Simulation summary

| compound | system | functional | remark | result |
|---|---|---|---|---|
| β-Si3N4(0001) with 6.0 OH and 6.0 NH per nm² | reaction O-[C4H12NSi]* + Hf(NMe2)4 → O-Hf(NMe2)3* + [C4H12NSi]NMe2 (Hf(NMe2)4 = tetrakis(dimethylamido)hafnium) at a full inhibitor layer of bis(dimethylamino)dimethylsilane (bound by SiMe2(NMe2)2 + H* → SiC4H12N* + C2H7N; 2.0 per nm²), 1.50 nm² cell | optB88-vdW//r²SCAN+rVV10 | not checked against measurements; from a constrained structure, not a true saddle; the slab has a lower form | transition-state level, with the zero of energy at the separated reactants 2.90 eV; surface reaction barrier starting from the adsorbed state 3.70 eV |
| bare Mo(110) | reaction Ta(NMe2)5 → TaC8H24N4* + C2H6N* (Ta(NMe2)5 = pentakis(dimethylamido)tantalum), 1.12 nm² cell | rev-vdW-DF2//r²SCAN+rVV10 | r2SCAN+rVV10 missed its lab check on barriers; the saddle may be that of another motion | transition-state level, with the zero of energy at the separated reactants -0.92 eV |
| methylated a-SiO2 slab modeling SiOCH, bearing 2.8 Si-CH3 groups and 1.4 OH groups per nm² | reaction O-H* + Ru(chd)(CO)3 → O-Ru(CO)3(chd·H)* (Ru(chd)(CO)3 = tricarbonyl(1,3-cyclohexadiene)ruthenium) at a full inhibitor layer of butylphosphonic acid (bound by BuPO3H2 + OH* → PC4H10O3* + H2O; 0.7 per nm²), surface cell area 1.45 nm² | optB88-vdW//r²SCAN+rVV10 | not checked against measurements; a higher saddle may lie on the way; an unconfirmed saddle; one patch of a glass that a learned potential made; the slab may have a lower form | transition-state level, with the zero of energy at the separated reactants 2.25 eV; surface reaction barrier starting from the adsorbed state 3.14 eV; change in transition-state energy on inhibition, inhibited minus uninhibited, most favourable site on each surface 1.88 eV |
| W (110), bare | reaction HfCp2Cl2 → C10H9Cl2Hf* + H* (by C-H scission; HfCp2Cl2 = dichlorobis(cyclopentadienyl)hafnium) at a full inhibitor layer of bis(dimethylamino)dimethylsilane (bound by SiMe2(NMe2)2 → SiC4H12N* + C2H6N*; 1.3 per nm²), surface cell area 1.48 nm² | r²SCAN+rVV10 | not checked against measurements; the inhibitors move aside, over an unknown barrier | transition-state level, with the zero of energy at the separated reactants 0.99 eV; surface reaction barrier starting from the adsorbed state 1.45 eV; change in transition-state energy on inhibition, inhibited minus uninhibited, most favourable site on each surface 3.32 eV; ΔEr for forming the adsorbed products from the non-interacting reactants -0.17 eV |
| amorphous HfO2 with 6.7 OH per nm² | reaction O-[C6H11]* + HfCp(NMe2)3 → O-Hf(C5H5)(NMe2)2* + [C6H11]NMe2 (HfCp(NMe2)3 = (cyclopentadienyl)tris(dimethylamido)hafnium) at a full inhibitor layer of 3-hexyne (bound by hexyne + H* → C6H11*; 2.5 per nm²), 1.19 nm² cell | ωB97M-V//r²SCAN+rVV10 | not checked against measurements; a higher saddle may lie on the way; an unconfirmed saddle; one patch of a glass that a learned potential made | transition-state level, with the zero of energy at the separated reactants 1.28 eV; surface reaction barrier starting from the adsorbed state 2.16 eV |
| Ru (0001), bare | reaction Hf(NMe2)4 → Hf(NMe2)3* + NMe2* (Hf(NMe2)4 = tetrakis(dimethylamido)hafnium) at a full inhibitor layer of ethanethiol (bound by EtSH → C2H5S* + ½ H2; 6.3 per nm²), less one molecule per cell,, surface cell area 1.57 nm² | r²SCAN+rVV10 | not checked against measurements; a structure isn't fully relaxed; from a constrained structure, not a true saddle; the inhibitors move aside, over an unknown barrier | transition-state level, with the zero of energy at the separated reactants 2.74 eV; surface reaction barrier starting from the adsorbed state 3.40 eV; change in transition-state energy on inhibition, inhibited minus uninhibited, most favourable site on each surface 5.94 eV |
| hydrogenated amorphous silicon nitride (SiN:H) with 20% H (modelled as Si44N62H26) | reaction Si-H + H2O → Si-OH + H2 of one molecule with one Si-H bond, at one 1.48 Å bond picked for a low transition state, with the attacked Si bonded to 1 H and 3 N, and the leaving H to 1 Si | r²SCAN+rVV10 | barely checked against measurements; the glass is a bond-switching model; other bonds change too; probably about 0.2 eV too low, to judge by coupled cluster on molecules | reaction barrier measured from the free molecule and the empty glass 0.88 eV; activation energy relative to the molecule's lowest-energy state next to the bond 1.68 eV |
| hydroxylated monoclinic ZrO2(-111), with 4.5 bridging OH per nm² | reaction [C4H10O3P]H* + Hf(NMe2)4 → [C4H10O3P]Hf(NMe2)3* + HNMe2 (Hf(NMe2)4 = tetrakis(dimethylamido)hafnium) at a full inhibitor layer of butylphosphonic acid (bound by BuPO3H2 + OH* → PC4H10O3* + H2O; 4.5 per nm²), less one molecule per cell,, 1.33 nm² cell | r²SCAN+rVV10 | not checked against measurements; the reference layer relaxed to a lower form; the top may be a constrained point on the way into the layer | transition-state level, with the zero of energy at the separated reactants -0.81 eV |
| amorphous MoO3 surface bearing 4.1 OH groups per square nanometer, a model of the native oxide on Mo metal | reaction Ru(tmm)(CO)3 → Ru(tmm)(CO)2* + CO (Ru(tmm)(CO)3 = tricarbonyl(trimethylenemethane)ruthenium) at a full inhibitor layer of 3-hexyne (bound by hexyne + H* → C6H11*; 2.7 per nm²), surface cell area 1.46 nm² | HSE06-D3(BJ)//r²SCAN+rVV10 | not checked against measurements; an unconfirmed saddle; one patch of a glass that a learned potential made | transition-state level, with the zero of energy at the separated reactants 1.57 eV; surface reaction barrier starting from the adsorbed state 2.13 eV; change in transition-state energy on inhibition, inhibited minus uninhibited, most favourable site on each surface 0.25 eV |
| a-SiCN:H with 39 at.% H (modeled as Si36N22C28H54) | reaction Si-CH3 + HCl → Si-Cl + CH4 of one molecule with one Si-CH3 bond, for cleavage of one typical Si–C bond of length 1.87 Å, Si center bound to 4 C, departing C bound to 3 H and 1 Si, angles at C of 111°, 111° and 112° to the bond | PBE0-D3(BJ) on r²SCAN+rVV10 geometries | barely checked against measurements; the glass is a bond-switching model; probably about 0.2 eV too low, to judge by coupled cluster on molecules; a higher saddle may lie on the way | reaction barrier measured from the free molecule and the empty glass 1.46 eV; activation energy relative to the molecule's lowest-energy state next to the bond 2.08 eV |
| disordered RuO2 layer on Ru(0001), with 3.8 OH per nm² (a model of ruthenium's native oxide) | reaction O-H* + Ru(tmm)(CO)3 → O-Ru(CO)3(tmm·H)* (Ru(tmm)(CO)3 = tricarbonyl(trimethylenemethane)ruthenium) at a full inhibitor layer of (dimethylamino)trimethylsilane (bound by SiMe3(NMe2) + H* → SiC3H9* + C2H7N; 2.5 per nm²), less one molecule per cell,, surface cell area 1.57 nm² | r²SCAN+rVV10 | not checked against measurements; one patch of a glass that a learned potential made; other bonds change too | transition-state level, with the zero of energy at the separated reactants 0.57 eV; surface reaction barrier starting from the adsorbed state 1.28 eV; change in transition-state energy on inhibition, inhibited minus uninhibited, most favourable site on each surface 0.66 eV; ΔEr for forming the adsorbed products from the non-interacting reactants -0.31 eV |
| clean TiN(100) | reaction [C4H10O3Si]H* + Ru(EtCp)2 → [C4H10O3Si]Ru(EtCp)* + EtCpH (Ru(EtCp)2 = bis(ethylcyclopentadienyl)ruthenium) at a full inhibitor layer of butyltrihydroxysilane (bound by Si(nBu)(OH)3 → SiC4H11O3* + ½ H2; 5.6 per nm²), less one molecule per cell,, surface cell area 1.78 nm² | rev-vdW-DF2//r²SCAN+rVV10 | not checked against measurements; from a constrained structure, not a true saddle | transition-state level, with the zero of energy at the separated reactants 5.74 eV; surface reaction barrier starting from the adsorbed state 6.33 eV |
| amorphous Al2O3 with 7.2 OH/nm² | reaction O-[C2H6ClSi]* + MoCl5 → O-MoCl4* + [C2H6ClSi]Cl at a full inhibitor layer of dichlorodimethylsilane (bound by SiMe2Cl2 + H* → SiC2H6Cl* + HCl; 3.6 per nm²), surface cell area 1.11 nm² | r²SCAN+rVV10 | not checked against measurements; from a constrained structure, not a true saddle; one patch of a glass that a learned potential made; the slab has a lower form | transition-state level, with the zero of energy at the separated reactants 2.98 eV; surface reaction barrier starting from the adsorbed state 3.49 eV |
| native oxide of tungsten, modeled as amorphous WO3 with 4.1 OH per nm² | reaction HfCp(OMe)3 → Hf(C5H5)(OMe)2* + OMe* (HfCp(OMe)3 = (cyclopentadienyl)trimethoxohafnium), surface cell area 1.46 nm² | ωB97M-V//r²SCAN+rVV10 | r2SCAN+rVV10 missed its lab check on barriers; a lower path may exist; one patch of a glass that a learned potential made; other bonds change too | transition-state level, with the zero of energy at the separated reactants -1.49 eV |
| amorphous SiO2 with one OH group to six Si (modelled as Si36O75H6) | reaction Si-OH + H2O → Si-OH + H2O of one molecule with one Si-OH bond, at one 1.62 Å bond picked for a low transition state, with the attacked Si bonded to 4 O, and the leaving O to 1 H and 1 Si at an angle of 114° to the bond | r²SCAN+rVV10 | barely checked against measurements; the glass is a bond-switching model; probably about 0.2 eV too low, to judge by coupled cluster on molecules; the highest of 2 saddles | reaction barrier measured from the free molecule and the empty glass 0.62 eV; activation energy relative to the molecule's lowest-energy state next to the bond 1.46 eV |
| glassy SiO_x at x = 1.75 (Si40O70 structural model) | reaction Si-O + HF → Si-F + H-O of one molecule with one Si-O bond, mean from a sample of 3 typical bonds | PBE0-D3(BJ) on r²SCAN+rVV10 geometries | barely checked against measurements; the glass is a bond-switching model; probably about 0.2 eV too low, to judge by coupled cluster on molecules; at some sites the attacked bond doesn't fully break; at some sites a higher saddle may lie on the way | reaction barrier measured from the free molecule and the empty glass 1.17 eV; activation energy relative to the molecule's lowest-energy state next to the bond 1.51 eV |